{"compound": "substitutional P at the Mo site 1.7 Å below the Si-terminated (10-11) surface of hexagonal MoSi2", "system": "relaxed P position: off-site", "method": "BEEF-vdW on rescaled rev-vdW-DF2 geometries", "remark": "the same calculation in rev-vdW-DF2 missed its lab check on pure metals; metastable, as the impurity lies lower away from the site", "formation energy of substitutional P at the Mo site relative to PH3(g) − 3/2 H2(g) and Mo(s) [eV]": 1.79, "segregation energy E_seg with respect to the same type of site at a depth of 4.6 Å (negative if this site is favoured) [eV]": -2.41}
{"compound": "Rh in place of one Ti atom 1.8 Å below the Si-terminated C54-TiSi2(111) surface", "system": "axes a < b < c", "method": "rev-vdW-DF2", "remark": "this method missed its lab check on pure metals; the clean surface is partly reconstructed", "substitution energy of Rh for Ti relative to bulk Rh and bulk Ti [eV]": 0.61, "segregation energy E_seg with respect to the same type of site at a depth of 4.7 Å (negative if this site is favoured) [eV]": -0.21}
{"compound": "Si_Ir antisite 0.6 Å below the Si-terminated IrSi(011) surface", "system": "b < a < c setting, Si relaxes off-site", "method": "r2SCAN+rVV10 on rescaled rev-vdW-DF2 geometries", "remark": "the same calculation in rev-vdW-DF2 missed its lab check on pure metals; metastable, as the impurity lies lower away from the site", "substitution energy of Si for Ir relative to bulk Si and bulk Ir [eV]": 0.84}
{"compound": "substitutional I at a top-layer Si site of Ni/Si-terminated NiSi(111)", "system": "b < a < c setting, I relaxes off-site", "method": "RPBE on rescaled rev-vdW-DF2 geometries", "remark": "the same calculation in rev-vdW-DF2 missed its lab check on pure metals", "substitution energy of I for Si (I referenced to gas-phase HI minus ½ H2, Si to solid Si) [eV]": 0.00, "segregation energy E_seg with respect to the same type of site at a depth of 4.9 Å (negative if this site is favoured) [eV]": -3.88}
{"compound": "ferromagnetic Ni(100) with one Ni atom at a depth of 1.7 Å replaced by Ru", "method": "r2SCAN+rVV10 on rescaled rev-vdW-DF2 geometries", "remark": "the same calculation in rev-vdW-DF2 missed its lab check on pure metals", "substitution energy of Ru for Ni relative to solid Ru and ferromagnetic bulk Ni [eV]": 0.41, "segregation energy E_seg with respect to the same type of site at a depth of 5.2 Å (negative if this site is favoured) [eV]": -0.01}
{"compound": "Mg substituting for one Si atom at a depth of 6.1 Å in Si-terminated CoSi2(111)", "method": "BEEF-vdW on rescaled rev-vdW-DF2 geometries", "remark": "the same calculation in rev-vdW-DF2 missed its lab check on pure metals; the thin clean slab is slightly more stable with its upper planes slid", "substitution energy of Mg for Si relative to bulk Mg and bulk Si [eV]": 1.21}
{"compound": "S in place of one Sc atom 0.2 Å below the Al/Sc-terminated Al3Sc(111) surface", "system": "S relaxes off the site", "method": "rev-vdW-DF2", "remark": "this method missed its lab check on pure metals", "substitutional formation energy E_f (μ_S from gaseous H2S minus H2, μ_Sc from bulk solid Sc) [eV]": 0.58, "segregation energy E_seg with respect to the same type of site at a depth of 4.9 Å (negative if this site is favoured) [eV]": -1.68}
{"compound": "single Sb-for-Ti substitution in the uppermost atomic plane of Ti(0001)", "method": "RPBE on rescaled rev-vdW-DF2 geometries", "remark": "the same calculation in rev-vdW-DF2 missed its lab check on pure metals; magnetic, but relaxed without spin", "formation energy of substitutional Sb at the Ti site relative to SbH3(g) − 3/2 H2(g) and Ti(s) [eV]": -3.79}
{"compound": "C-substituted θ-CuAl2(001) (Al-terminated, one Al → C, site depth 4.7 Å)", "system": "relaxed C position: off-site", "method": "RPBE on rescaled rev-vdW-DF2 geometries", "remark": "the same calculation in rev-vdW-DF2 missed its lab check on pure metals", "E_sub (C from CH4(g) − 2 H2(g), Al to Al(s)) [eV]": 3.90}
{"compound": "Zn-doped stepped Ir(211) (one substitutional dopant in the top plane)", "method": "r2SCAN+rVV10 on rescaled rev-vdW-DF2 geometries", "remark": "the same calculation in rev-vdW-DF2 missed its lab check on pure metals", "substitution energy of Zn for Ir relative to bulk Zn and bulk Ir [eV]": -1.37, "segregation energy E_seg with respect to the same type of site at a depth of 4.6 Å (negative if this site is favoured) [eV]": -1.33}
{"compound": "Ru_Al defect in the topmost plane of the Al-terminated (100) surface of RuAl", "method": "RPBE on rescaled rev-vdW-DF2 geometries", "remark": "the same calculation in rev-vdW-DF2 missed its lab check on pure metals; magnetic, but relaxed without spin", "substitution energy of Ru for Al relative to bulk Ru and bulk Al [eV]": 2.62}
{"compound": "C in place of one Ni atom 0.7 Å below the Si-terminated NiSi2(111) surface", "system": "C relaxes off the site", "method": "RPBE on rescaled rev-vdW-DF2 geometries", "remark": "the same calculation in rev-vdW-DF2 missed its lab check on pure metals", "E_sub (C vs. CH4(g) − 2 H2(g), Ni vs. FM solid Ni) [eV]": 5.14}
{"compound": "As_Cu defect 1.8 Å below the Cu(100) surface", "method": "rev-vdW-DF2", "remark": "this method missed its lab check on pure metals", "formation energy of substitutional As at the Cu site relative to AsH3(g) − 3/2 H2(g) and Cu(s) [eV]": -0.41, "segregation energy E_seg with respect to the same type of site at a depth of 5.4 Å (negative if this site is favoured) [eV]": 0.20}
{"compound": "In_Si defect in the topmost plane of the Si-terminated (10-12) surface of NbSi2", "method": "BEEF-vdW on rescaled rev-vdW-DF2 geometries", "remark": "the same calculation in rev-vdW-DF2 missed its lab check on pure metals", "formation energy of substitutional In at the Si site relative to InH3(g) − 3/2 H2(g) and Si(s) [eV]": -1.48, "segregation energy E_seg with respect to the same type of site at a depth of 4.1 Å (negative if this site is favoured) [eV]": -1.54}
{"compound": "Si_Mo defect 0.7 Å below the Mo(111) surface", "method": "RPBE on rescaled rev-vdW-DF2 geometries", "remark": "the same calculation in rev-vdW-DF2 missed its lab check on pure metals", "substitution energy of Si for Mo relative to bulk Si and bulk Mo [eV]": -1.14, "segregation energy E_seg with respect to the same type of site at a depth of 5.2 Å (negative if this site is favoured) [eV]": -1.06}
{"compound": "substitutional Cu at the Si site 0.4 Å below the Sc-terminated ScSi(010) surface", "system": "axes c < a < b", "method": "BEEF-vdW on rescaled rev-vdW-DF2 geometries", "remark": "the same calculation in rev-vdW-DF2 missed its lab check on pure metals", "substitution energy of Cu for Si relative to bulk Cu and bulk Si [eV]": 1.05}